Simulation summary

Ca₂SnTiO₆ (Pmm2) / rigid-ion Morse (force field) (remark: doubtful) / volume: 12.2 Å³/atom